Within ωB97M-V//r2SCAN+rVV10, the reaction O-H* + HfCp(NMe2)3 → O-Hf(C5H5)(NMe2)2* + HNMe2 (HfCp(NMe2)3 = (cyclopentadienyl)tris(dimethylamido)hafnium) at a full inhibitor layer of methanethiol (bound by MeSH + OH* → CH3S* + H2O; 3.3 per nm²), less one molecule per cell, on a-HfO$_{2}$ with an OH site density of 6.7 sites/nm² (supercell area of 1.19 nm²) (remark: not checked against measurements; a spectator ligand has slipped on or left its metal; one patch of a glass that a learned potential made) is found to have a ΔE, separated reactants → adsorbed products of -1.55 eV.

A Zn atom (bonded to 4 O; to 6 O without the defect; 3.15 Å from the defect) at interstitial H (charge -1; as a hydroxyl; nearest metals In at 2.5 Å, Zn at 2.7 Å, In at 2.8 Å, In at 2.8 Å and In at 3.1 Å) in amorphous mixed oxide of indium, gallium and zinc in the atomic proportions 2:1:3 was studied in DFT-r2SCAN (remark: such values missed their lab check; a learned potential made the glass; it may ionize in a larger cell; metals trap two of the electrons, and in HSE06 such forms are almost never as stable as charge +1; includes a lasting rearrangement of the glass), where its ⁶⁷Zn NMR quadrupolar coupling parameter C_Q equals -17.1 MHz and its asymmetry η$_{Q}$ of the quadrupole coupling tensor equals 0.52.

Within RPBE//rev-vdW-DF2, the reaction Ru(Me-amd)(CO)* → Ru(CO)* + Me-amd* on Ru(0001) precovered with 9.8 O per nm² (1.02 nm² cell, Me-amd: N,N'-dimethylacetamidinate) (remark: DFT didn't follow the whole path) is found to have an E$_{TS}$ − E$_{IS}$, with the adsorbed reactant as initial state of 2.15 eV and a reverse activation barrier from the separately adsorbed products of 1.36 eV.

gaseous AlMe2(iPr) (name: isopropyldimethylaluminium) was studied in ωB97X-D3(BJ), where its minimum center–ligand bond length r(Al–C) equals 1.957 angstrom, its longest Al–C distance from the central atom to a ligand equals 1.966 angstrom, its C-Al-C bond angle (min.) equals 119 degrees and its largest C–Al–C bond angle equals 122 degrees.

Si(100)-(2×1) surface with every dimer terminated by one H per atom, loaded with 2.5 HF/nm² (cell area 1.18 nm²) was studied in r2SCAN+rVV10 (remark: a rebuilt layer, which a real surface needn't reach), where its back-bond scission count per cell equals 3.

Within r2SCAN+rVV10, an iridium film strained to the in-plane lattice constant of monolayer WS$_{2}$ (3 ML) is found to have a work function Φ of 4.97 eV, a nearest-neighbor distance from the first layer to substrate S of 2.29 angstrom, a first-layer Bader charge per atom of 0.01 e, a magnitude of the Hirshfeld spin moment per top-layer atom of 1.07 Bohr magnetons and a top-layer d-band centroid relative to the Fermi energy of -1.87 eV.

Mg on Sn's site in rutile SnO2 in P42/mnm (charge 0, spin 1, about C2v symmetry, nucleus: Sn with 6 O at 2.05 to 2.08 Å, 4.82 Å from the atom with the most spin, mean of 4 alike) was studied in DD-PBE0 on HSE06 geometries (remark: the isotropic part lacks core polarization), where its isotropic ¹¹⁹Sn hyperfine coupling constant A$_{iso}$ equals 6.69 MHz and its A$_{dip}$(¹¹⁹Sn) (A∥ = A$_{iso}$ + 2A_dip) equals -0.38 MHz.

AlH adsorbed on Al$_{3}$Sc(111) exposing both Al and Sc atoms was studied in rev-vdW-DF2, where its net Bader charge of the adsorbate equals 0.35 e, its adsorption-induced work function change at a coverage of one adsorbate per 1.16 nm² equals 0.12 eV and its wavenumber of the stiffest harmonic adsorbate mode equals 1857 cm⁻¹.

Within DFT-r2SCAN, copper in #225 (isotropic in-plane tensile strain, (110) orientation, out-of-plane lattice spacing optimized) is found to have an initial slope of the equibiaxial stress–strain curve of 281 GPa.

Within harmonic transition-state theory on RPBE//rev-vdW-DF2, the elementary step BBB* → B2* + B* at the Al/Ni-terminated (110) surface of NiAl (remark: the saddle has no imaginary mode on a rigid slab; the surface itself rearranges) is found to have a log10(k$_{f}$/s⁻¹) at 200 °C of -2.2, a log10(k$_{f}$/s⁻¹) at 300 °C of 0.4 and a log10(k$_{f}$/s⁻¹) at 400 °C of 2.2.

thermal ALD of Ni2Si on Ni-terminated δ-Ni2Si(100) (axes b < a < c) from NiCp(NO), then Si3H8 (doses: 10 Pa for 2 s then 100 Pa for 10 s, with 5 s purges) was studied in a mean-field microkinetic model on RPBE//rev-vdW-DF2 (worse than guessing on published processes) (remark: this model missed its lab check; the precursor already loosens a ligand as it lands; the model has no sink for the precursor's carbon, so any that stays limits growth; saturation is unsure, as dense layers rebuild the surface; no growth of Ni2Si, with solid C favoured; that may be false, as this functional puts deposition too far uphill), where its net Ni loading per cycle at T = 300 °C equals 0.00 atoms/nm² and its net Si loading per cycle at T = 300 °C equals 0.00 atoms/nm².

Within harmonic transition-state theory on r2SCAN+rVV10//rev-vdW-DF2, the reaction Co(iPr-amd)2* → Co(iPr-amd)* + iPr-amd* on Al/Co-terminated CoAl(110) (iPr-amd: N,N'-diisopropylacetamidinate) (remark: the same calculation in rev-vdW-DF2 missed its lab check on barriers; the energy of spin polarization is rev-vdW-DF2's; the program warned about an electronic state; the saddle has no imaginary mode on a rigid slab; may be off by tenths of an eV, from the treatment of spin; may be bound too weakly, as this method favours another spin; may be too high, as its change with spin is borrowed; DFT didn't follow the whole path; the slab's lower magnetic state isn't used) is found to have a log10(k$_{f}$/s⁻¹) at 200 °C of 7.4, a log10(k$_{f}$/s⁻¹) at 300 °C of 7.9, a log10(k$_{f}$/s⁻¹) at 400 °C of 8.2 and a log10 of the reverse rate constant in s⁻¹ at 300 °C, per site at unit coverages of -3.9.

C$_{\mathrm{Ga}}$ in zincblende gallium phosphide (defects of charge +1 at 1 × 10²⁰ cm⁻³, no scattering by free electrons or holes) was studied in HSE06 (partly with r2SCAN force constants) + T-matrix and Boltzmann transport (remark: the same calculation in r2SCAN missed its lab check on dopants that give free carriers; the defect's scattering is probably a little low), where its κ$_{L}$ (300 K, defect IFC perturbation only) equals 72.3 W/(m K).

the gas-phase reaction Sc(Me-amd)3 → Sc(CH3NC(CH2)NCH3)(Me-amd) + HMe-amd (HMe-amd: N,N'-dimethylacetamidine, Me-amd: N,N'-dimethylacetamidinate) was studied in ωB97M-V//PBE0-D3(BJ) (remark: not checked against measurements), where its heat of reaction, ΔH, at 298 K equals 272.9 kJ/mol.

F on O's site in amorphous In-Ga-Zn oxide (In:Ga:Zn = 4:1:1) (at an O site originally bonded to Ga at 1.82 Å, In at 2.11 Å, In at 2.17 Å, Fermi level at the conduction band minimum, against ½F2 and ½O2) was studied in DFT-r2SCAN (remark: a learned potential made the glass; not checked against measurements; one site in one model), where its E^f (q = +1) equals -1.53 eV.

the reaction Si(CH3)(OC(CH3)(CHC(CH3)(O)))* → SiOC(CH3)(CHC(CH3)(O))* + CH3* on Mo(110) was studied in harmonic transition-state theory on r2SCAN+rVV10//rev-vdW-DF2 (remark: the same calculation in rev-vdW-DF2 missed its lab check on barriers), where its log10(k$_{f}$/s⁻¹) at 200 °C equals -1.2, its log10(k$_{f}$/s⁻¹) at 300 °C equals 1.2, its log10(k$_{f}$/s⁻¹) at 400 °C equals 2.9 and its log10 of the reverse rate constant in s⁻¹ at 300 °C, per site at unit coverages equals 2.4.

Fe$_{\mathrm{Al}}$ in corundum (alumina) (charge 0, spin 5/2, about C3 symmetry, nucleus: Al with 6 O at 1.86 to 1.97 Å, 2.71 Å from the atom with the most spin) was studied in DD-PBE0 on HSE06 geometries (remark: the isotropic part lacks core polarization), where its ²⁷Al isotropic hyperfine coupling constant equals -0.21 MHz and its ²⁷Al anisotropic hyperfine constant b (A∥ = a + 2b) equals 0.90 MHz.

Within r2SCAN with HSE06 band edges, interstitial B in wurtzite AlN in P63mc (in the growth that favours it most, with chemical potentials relative to the elements of 0 eV for B) (remark: a lower state may be missing; not checked against measurements) is found to have a defect formation energy of the +2 charge state for E$_{F}$ at the valence band edge of -0.16 eV, a defect formation energy of the +1 charge state for E$_{F}$ at the valence band edge of 2.47 eV, a defect formation energy of the 0 charge state for E$_{F}$ at the valence band edge of 6.48 eV, a defect formation energy of the -1 charge state for E$_{F}$ at the valence band edge of 10.97 eV, a defect formation energy of the -2 charge state for E$_{F}$ at the valence band edge of 16.09 eV and a formation energy ΔE$_{f}$ with the Fermi level at the center of the bandgap of 5.27 eV.

Within binary-encounter-Bethe (BEB) theory on Hartree-Fock orbitals with an ωB97M-V threshold, gaseous AsH(OH) (name: hydrido(hydroxo)arsenic) (remark: not checked against measurements) is found to have a σ$_{ion}$ (total, electron impact, 70 eV) of 5.94 Å², a σ$_{ion}$ (total, electron impact, 100 eV) of 5.71 Å², a σ$_{ion}$ (total, electron impact, 200 eV) of 4.47 Å², a σ$_{ion}$ (total, electron impact, 500 eV) of 2.61 Å² and a σ$_{ion}$ (total, electron impact, 1000 eV) of 1.57 Å².

Within PBEsol with a finer k-mesh on r2SCAN+rVV10 geometries, a shorted capacitor of monoclinic (P21/c) ZrO2 (001) between Mo(110) electrodes (8 cation planes thick, clamped to the polar phase's lattice, twofold axis a along the polar phase's long axis, bcc Mo strained to fit the film, abrupt single-domain model) (remark: the same calculation in HSE06 missed its lab check) is found to have a Schottky barrier for electrons, averaged over the two electrodes of 0.74 eV and a Φ$_{Bp}$ (mean of top and bottom interfaces) of 2.90 eV.

The reaction HfCp(NMe2)3 → Hf(C5H5)(NMe2)2* + NMe2* (HfCp(NMe2)3 = (cyclopentadienyl)tris(dimethylamido)hafnium) at a full inhibitor layer of ethanol (bound by EtOH → C2H5O* + ½ H2; 6.7 per nm²), less one molecule per cell, on bare W(110) slab (supercell area of 1.48 nm²) was studied in rev-vdW-DF2//r2SCAN+rVV10 (remark: not checked against measurements; a higher saddle may lie on the way; an unconfirmed saddle; its electronic state is in doubt; the reference layer relaxed to a lower form), where its ΔE‡ (from the adsorbed state) equals 3.56 eV.

the gas-phase dissociation GeCl(NMe2) → Ge(NMe2) + Cl was studied in ωB97M-V//ωB97X-D3(BJ) (remark: not checked against measurements), where its BDE at 0 K equals 4.21 eV.

Within DFT-PBEsol, the band of the antisymmetric deformation of CH3 bonded to N (mixed with the antisymmetric deformation of CH3 bonded to C; 6 modes per cell) at the reacting site after the step N-H* + Hf(NEtMe)4 → N-Hf(NEtMe)3* + HNEtMe on (101)-oriented alpha-cristobalite SiO$_{2}$ with 4.9 surface NH$_{2}$ sites per nm² (simulation cell of 1.6 nm²) (remark: not checked against measurements; one of several forms of this termination; the product may have lower forms; rough, from few k-points) is found to have an IR band intensity per simulation cell (sum over both field directions parallel to the surface) of 35 km/mol.

gaseous Fe(PF3) (name: (trifluorophosphine)iron) was studied in ωB97M-V//ωB97X-D3(BJ) (remark: the triplet is spin-contaminated, so the true gap may differ much; a ground state's spin is unsure), where its ΔE$_{elec}$(triplet − quintet) equals -0.07 eV.

Within TASK, V_C near the interface of SiO$_{2}$ on the polar faces of 4H-SiC (SiO$_{2}$ on C-face 4H-SiC(000$\bar{1}$), interface 2, 5.8 Å deep in the 4H-SiC, site with 4 Si neighbours) (remark: one site in one model; the same calculation in HSE06 missed its lab check) is found to have a thermodynamic charge-state transition energy (+2/+1) measured from the valence band top of 4H-SiC of 1.34 eV, a thermodynamic charge-state transition energy (+1/0) measured from the valence band top of 4H-SiC of 1.47 eV and a thermodynamic charge-state transition energy (0/-2) measured from the valence band top of 4H-SiC of 2.35 eV.

gaseous ZrBr2 (name: zirconium dibromide) was studied in CCSD(T)//ωB97X-D3(BJ) (remark: not checked against measurements), where its adiabatic ionization potential equals 7.18 eV and its vertical electron affinity (VEA) equals 1.53 eV.

La-doped polar orthorhombic ZrO$_{2}$ (Pca2₁) with La on 6.25% of cation sites and charge-compensating vacancies on 1.56% of O sites ((001) film, -2% biaxial strain, one Zr$_{30}$La$_{2}$O$_{63}$ SQS) was studied in DFT-r2SCAN (remark: not checked against measurements), where its ε$_{r}$^S (static, mean) equals 25.8, its static relative permittivity ε$_{r}$ along the film normal at constant strain equals 30.4, its average high-frequency dielectric constant ε$_{∞}$ equals 5.00, its long-axis (a) static dielectric constant, strain-clamped equals 21.5, its low-frequency dielectric constant along [010], clamped cell equals 25.5 and its static dielectric constant parallel to the polarization axis c at constant strain equals 30.4.

Within rev-vdW-DF2//r2SCAN+rVV10, tetrakis(dimethylamido)hafnium adsorbed on a full inhibitor layer of aniline (bound by aniline + OH* → C6H6N* + H2O; 3.8 per nm²), less one molecule per cell, on disordered RuO2 layer on Ru(0001), with 3.8 OH per nm² (a model of ruthenium's native oxide) (1.57 nm² cell) (remark: not checked against measurements; its electronic state is in doubt; one patch of a glass that a learned potential made) is found to have an E$_{ads}$ of the molecule (negative = bound) of -0.82 eV.

an AbA BcB CaC AbA BcB CaC homostructure of 6 WS$_{2}$ layers (sites labeled bottom to top, uppercase for anions and lowercase for cations) was studied in HSE06 on r2SCAN+rVV10 geometries (remark: not checked against measurements), where its layer 5 contribution to the CBM (layers counted from the bottom) equals 0.00 % and its layer 6 contribution to the CBM (layers counted from the bottom) equals 0.00 %.

Within DD-r2SCAN, the O$_{\mathrm{C}}$–P$_{\mathrm{Si}}$ complex in 3C-silicon carbide (lowest-energy configuration for each charge state) (remark: not checked against measurements) is found to have a P$_{min}$ (q = +1, E$_{F}$ at VBM), lowest principal value of the elastic dipole tensor P$_{ij}$ (P > 0 for expansion) of -9.0 eV, an intermediate principal double-force moment of the defect (elastic dipole, positive = expansive), charge +1, Fermi level at the top of the valence band of -9.0 eV and a most positive principal value of the elastic dipole tensor for charge state +1, Fermi level pinned at the VBM (positive for an expansive defect) of 19.8 eV.

Al(C$_{2}$H$_{5}$)F$_{2}$ adsorbed on RhAl(110) exposing both Al and Rh atoms was studied in rev-vdW-DF2, where its adsorption-induced change in zero-point energy equals 0.01 eV, its net Bader charge of the adsorbate equals -0.34 e, its adsorption-induced work function change at a coverage of one adsorbate per 1.01 nm² equals -0.08 eV and its wavenumber of the stiffest harmonic adsorbate mode equals 2980 cm⁻¹.

Within binary-encounter-Bethe (BEB) theory on Hartree-Fock orbitals with an ωB97M-V threshold, gaseous IrCp(CO)(OH2) (name: aqua(carbonyl)(cyclopentadienyl)iridium) (remark: not checked against measurements; Hartree-Fock's electronic state may differ from DFT's) is found to have a σ$_{ion}$ (total, electron impact, 8 eV) of 0.515 Å², a σ$_{ion}$ (total, electron impact, 10 eV) of 1.29 Å², a σ$_{ion}$ (total, electron impact, 12 eV) of 2.71 Å², a σ$_{ion}$ (total, electron impact, 15 eV) of 4.85 Å², a σ$_{ion}$ (total, electron impact, 20 eV) of 8.99 Å² and a σ$_{ion}$ (total, electron impact, 30 eV) of 15.5 Å².